| formula | symmetry | system | method | remark | result |
|---|---|---|---|---|---|
| Hf2CN4 | P-3m1, #164 | Hf vacancy (V(Hf)) | r2SCAN with HSE06 band edges | - | unpaired electron count at charge +4 0.00; unpaired electron count at charge +2 0.00; unpaired electron count at charge -2 0.00; unpaired electron count at charge -3 1; unpaired electron count at charge -4 0.00 |
| SnC2O4 | C2/c, #15 | (10-1) slab, outermost layer O, subsurface O and C, from the bulk band edges | r2SCAN+rVV10 | - | IP 7.1 eV |
| Si | - | Si-vacancy-assisted migration of Si-site Ga, net charge 0, unpaired electrons: 1 | HSE | this method missed its lab check | E_mig for diffusion in three dimensions 1.55 eV |
| Ca4N2S | Cmcm | (001) surface, ending in half a plane of CaS over Ca, from the bulk band edges | HSE | - | electron affinity χ 1.0 eV |
| AlGa2Sb3 | I-4m2, #119 | Sb-on-Al antisite defect (Sb(Al)), defect formation energy minimized over growth conditions | r2SCAN+rVV10 with HSE06 band edges | - | formation energy with the Fermi level at midgap 1.50 eV |
| Sn2OF5 | C2/m, #12 | (11-1) slab, outermost layer F, subsurface F, F, Sn and F, from the bulk band edges | HSE | - | electron affinity χ 6.4 eV |
| MoY3O7 | C222_1, #20 | - | r2SCAN+U | - | magnetic moment per atom 0.1 μB/atom |
| Lu6Ge4O17 | P2/c, #13 | Lu vacancy migration, ion charge: 3, path: the easiest | r2SCAN on a learned potential's paths | - | E_mig 1.75 eV |
| K6Si2OS6 | P2_1/c, #14 | (11-1) slab, outermost layer a half layer of K, subsurface K, a half layer of K and S | r2SCAN+rVV10 | - | perpendicular relaxation of the outermost potassium atoms away from the slab's central plane -0.69 Å |
| 4H-ZnS | - | interstitial H (H(i)) | r2SCAN with HSE06 band edges | - | trap level Et − Ev (1+/1−) 2.16 eV; trap depth Ec − Et (1+/1−) 1.24 eV |
| Zr2CN | P4/mmm, #123 | (100) slab, outermost layer a half layer of ZrC, subsurface ZrN | r²SCAN | - | isotropic surface stress f (tensile positive) 0.9 N/m |
| β-MoSi2 | - | (10-10) slab, outermost layer a half layer of Si, subsurface Mo and, on the other side, outermost layer a half layer of Si, subsurface Si | r²SCAN | - | average surface energy 2.29 J m⁻²; average isotropic surface stress (positive = tensile) 2.7 N/m |